Computed values

aqueous SiF3-OSi(OH)F2 + HF + H3O⁺ reaction (Si–O cleavage, SiO2 cluster model), 3 further explicit waters, etchant at 1 mol/L, its parts already together, associative path
functional: ωB97M-V/SMD//B3LYP-D4
remark: this method missed its lab check
G(reactant complex) − G(separated reactants) at 25 °C: 26.2 kJ mol⁻¹
relative Gibbs energy of TS1 (Si-F formation, 25 °C, separated reactants taken as zero): 40.4 kJ mol⁻¹
relative Gibbs energy of intermediate 1 (adduct, 25 °C, separated reactants = 0): 14.3 kJ mol⁻¹
Gibbs energy of the Si–O bond-forming transition state (TS2) at 25 °C measured from the reactants at infinite separation: 30.5 kJ mol⁻¹
relative free energy at 25 °C of the adduct formed as the second intermediate, with the sum of the isolated reactants set to zero: 20.3 kJ mol⁻¹
ΔG(separated reactants → adduct IM3) at 25 °C: 24.5 kJ mol⁻¹

clean (001)-oriented C54 TiSi2 surface, surface Ti atom (bonded to 8 Si, and to Cl of the adsorbate; 0.1 Å above the adsorbate-free surface's top heavy atom) beside intact adsorbed HfCl4, coverage 0.64 per nm²
functional: r2SCAN+rVV10
remark: the thin slab distorts; the surface is metastable, as it has a lower form; partly dissociated, with a bond stretched by over 18%
distance from Ti to its nearest bonded Si neighbour: 2.59 Å
Ti-Si bond length (max): 2.90 Å
Ti–Cl bond length to the adsorbate: 2.59 Å

acetylacetone (enol) adsorbed on Ru(0001), with a full layer of H in fcc hollows, coverage 0.99 per nm², intact
functional: r2SCAN+rVV10
energy cost of deforming the surface to its adsorbed geometry: 0.00 eV
E_def(adsorbate): 0.01 eV
interaction energy between the deformed adsorbate and the deformed surface: -0.66 eV
ΔE_c,nl on adsorption (nonlocal dispersion term): -0.49 eV

Cp adsorbed on Al/Ni-terminated NiAl(110) precovered with 12.8 Al per nm², 0.94 nm² cell
functional: r2SCAN+rVV10//rev-vdW-DF2
remark: the same calculation in rev-vdW-DF2 missed its lab check on clean surfaces
E_form using CH4 gas and H2 gas as references: 5.93 eV
adsorption energy difference from the bare surface (positive if weaker): 0.03 eV

homogeneous gas-phase protolytic reaction between AlF3 and HCOOH producing Al(HCOO)F2 and HF
functional: transition-state theory with Eckart tunneling on ωB97M-V//ωB97X-D3(BJ)
remark: this method missed its lab check on rates; overstated, as the saddle lies below the reactants; the pair may be trapped as a complex
log10 rate constant (cm3 molecule-1 s-1, 100 °C, high-P limit): -9.4
log10 rate constant (cm3 molecule-1 s-1, 200 °C, high-P limit): -9.5
log10 rate constant (cm3 molecule-1 s-1, 300 °C, high-P limit): -9.9
log10 rate constant (cm3 molecule-1 s-1, 400 °C, high-P limit): -10.4

Pt_W substitutional defect in amorphous WN, mean over sites
functional: PBEsol on r2SCAN geometries
remark: not checked against measurements; a learned potential made the glass; some hops differ from the host atom's; some hops don't start from their lowest state; sites were chosen for an easy hop of the host's atom
vacancy binding energy, E_b, with a neighbouring W vacancy (positive if attractive): -0.02 eV

diamond cubic Si (Fd-3m), Ge on Si's site next to interstitial N, charge 0, spin 1/2, about Cs symmetry, nucleus: Si with 4 Si at 2.33 to 2.36 Å, 3.73 Å from the atom with the most spin, mean of 2 alike
functional: HSE06 hybrid DFT
∫(ρ↑ − ρ↓) dV over the atom's Voronoi cell: 0.030 electrons
s-projected spin magnetization within the atom's PAW sphere: 0.003 electrons
atomic p spin population ρ_p (PAW sphere): 0.009 electrons
d-projected spin magnetization within the atom's PAW sphere: 0.001 electrons

initially bare (10-10) surface of wurtzite ZnO, with 4.5 nm⁻² O each replaced by 2 Cl, 1.34 nm² cell
functional: RPBE//r2SCAN+rVV10
remark: a rebuilt layer, which a real surface needn't reach
change in the vacuum level from the unmodified surface, with potentials aligned deep in the slab: 0.74 eV

Si nitride Si-N bond cleavage by F⁻ (Si(NH2)F2-N(SiH3)2 cluster, water as solvent), 3 further explicit waters, etchant at 1 mol/L, associative path
functional: r2SCAN-D4/SMD//B3LYP-D4
remark: this method missed its lab check; probably overstates the barrier, as another protonated group would leave first; ωB97M-V's Si-N barriers are far below those from measured etch rates
overall free-energy barrier ΔG‡ (25 °C, largest climb from the reactants or any earlier minimum): 62.0 kJ mol⁻¹
log10(k_Eyring/s⁻¹) per bond at 25 °C with 1 mol/L etchant: 1.9

germanium, F–Si complex (F_i–Si_Ge), at the measured lattice, charge +1, atom: Ge with 1 F at 1.99 Å and 3 Ge at 2.42 Å, 2.0 Å from the defect
functional: r2SCAN ΔSCF
remark: such values missed their lab check; one k-point can split like atoms by about 0.3 eV; less sure, as charge may have moved towards the hole
binding-energy shift of the Ge 2p photoemission peak from its position in the defect-free material: 0.96 eV
core-hole screening component of the germanium 2p XPS chemical shift vs. the defect-free crystal: -0.01 eV

Hf-doped wurtzite AlN with Hf on 12.5% of cation sites and charge-compensating vacancies on 4.17% of cation sites, stress-free, one quasi-random Al40Hf6N48 cell
functional: DFT-LDA
c-axis longitudinal acoustic velocity with piezoelectric stiffening: 8.16 km s⁻¹

O-vacancy defect in a-In-Ga-Zn-O of metal composition In:Ga:Zn = 2:1:3 (atomic), 162-atom sample no. 3, Fermi level at the conduction band minimum, against ½O2
functional: HSE06 (relaxed in HSE06)
remark: a learned potential made the glass; not checked against measurements
formation energy of the most favorable site in the 0 charge state: 2.78 eV

MoO2 adsorbed on the Mo(110) surface precovered with 16.9 × 10^14 Si atoms/cm², 1.12 nm² cell
functional: r2SCAN+rVV10//rev-vdW-DF2
remark: the same calculation in rev-vdW-DF2 missed its lab check on clean surfaces
E_ad (negative = bound): -4.98 eV

free-standing wz-GaN(11-20) (bulk space group P6_3mc, thickness of 10 cation layers), with 1 HF taken up on each face per 29 Å² cell
functional: r2SCAN+rVV10
remark: not checked against measurements
interlayer spacing between cation layers 1 and 2 (numbered from the surface, averaged over both faces): 1.478 Å
interlayer spacing between cation layers 2 and 3 (numbered from the surface, averaged over both faces): 1.619 Å
interlayer spacing between cation layers 3 and 4 (numbered from the surface, averaged over both faces): 1.583 Å
interlayer spacing between cation layers 4 and 5 (numbered from the surface, averaged over both faces): 1.594 Å
interlayer spacing between cation layers 5 and 6 (numbered from the surface, averaged over both faces): 1.590 Å

interstitial C at the Σ7 (321)[-111] symmetric tilt grain boundary in CsCl-type RuAl, 3.0 solute atoms per nm²
functional: PBEsol + Landauer transport
remark: the same calculation in r2SCAN missed its lab check on pure metals' clean boundaries; the functionals differ widely on the added resistance; may not be converged
increase in resistance-area product over the clean boundary: 0.040 fΩ m²
specific resistance: 1.11 fΩ m²
electron reflection coefficient R (mean): 60.2 %
Landauer conductance per unit area: 0.5443 ×10¹⁵ S/m²

clean Ir(111), surface Ir atom (bonded to 9 Ir, and to F of the adsorbate; level with the adsorbate-free surface's top heavy atom; one of 2 alike) beside intact adsorbed TiF4, coverage 0.98 per nm²
functional: r2SCAN ΔSCF on r2SCAN+rVV10 geometries
remark: its lab check passed, but had no case like this
Ir 4f7/2 XPS peak position on a Fermi-referenced binding-energy scale calibrated with one measured line: 60.69 eV
ΔBE(Ir 4f7/2) vs. the substrate peak: -0.12 eV
Ir 4f7/2 CLS in the initial-state approximation, relative to the substrate peak: -0.12 eV
screening component of the substrate-referenced iridium 4f7/2 binding-energy shift: 0.00 eV

an N vacancy near the interface of Si3N4 on Si(111), 2.9 Å into the amorphous Si3N4 from interface 2, at a site bonded to 3 Si, Fermi level at the VBM of Si, against N2 molecules
functional: HSE06 hybrid DFT
remark: one site in one model; not checked against measurements
defect formation energy in charge state +1: 2.35 eV
defect formation energy in charge state 0: 3.60 eV

bare Pt(111), reaction MoO2Cl2 → MoO2Cl* + Cl*, 1.07 nm² cell
functional: r2SCAN+rVV10
remark: this method missed its lab check on barriers; a higher saddle may lie on the way; a lower path may exist; its electronic state is in doubt; the adsorbed molecule has a nearly broken bond
E_a from the adsorbed state: 0.12 eV

Cu self-diffusion along the Σ7 (321)[-111] symmetric tilt grain boundary in fcc Cu
functional: DFT (PBEsol)
remark: the same calculation in r2SCAN missed its lab check
Cu vacancy formation energy: 0.37 eV
energy of formation of a Cu self-interstitial: 0.52 eV

α-cristobalite SiO2(101) with 4.9 single silanols per nm², reaction O-AlMe(OiPr)* + H2O → O-Al(OH)(OiPr)* + CH4 (co-reactant's ligand exchange; following O-H* + AlMe2(OiPr) → O-AlMe(OiPr)* + CH4; the grafted Al is bonded to one O and one OH of the surface), 1.63 nm² cell
functional: rev-vdW-DF2//r2SCAN+rVV10
remark: r2SCAN+rVV10 missed its lab check on barriers; a lower path may exist
activation barrier from the adsorbed state: 1.23 eV
ΔE‡ measured from the infinitely separated reactants: 0.38 eV
reverse barrier height with respect to the products in their adsorbed state: 1.92 eV

cubic nickel disilicide (Fm-3m), In at the Si position
functional: r2SCAN meta-GGA
remark: not checked against measurements
elastic dipole P, with P_ij = P δ_ij (positive for expansion of the host): 8.9 eV

zinc and silicon co-doped zinc blende AlN, 25 at.% Zn and 25 at.% Si on the cation sublattice, stress-free, one quasi-random Al24Zn12Si12N48 cell
functional: HSE06 on r2SCAN+rVV10 geometries
remark: not checked against measurements
energy relative to the wurtzite phase: 19.5 meV per formula unit

Si2N2O (Cmc21), Zn on Si's site, net spin 2 μB at charge 0 and 1 μB at charge -1, in a metastable form at charge -1
functional: r2SCAN meta-GGA
remark: such energies were too low in their lab check
vertical PL energy, conduction band electron captured by the defect at q = 0: 4.32 eV
vertical photoionisation energy for hole release from charge state 0: 1.31 eV

substrate-free Hf0.5Zr0.5O2 film with a thickness of 8 cation layers, cut parallel to the (011) plane of the polar Pca21 crystal, polar axis c, Hf and Zr in alternate planes, with 3 HF taken up on each face per 37 Å² cell
functional: PBEsol on r2SCAN+rVV10 geometries
remark: not checked against measurements; sensitive to the arrangement of H
vacuum-level shift on going from the negatively to the positively polarised face: -1.37 eV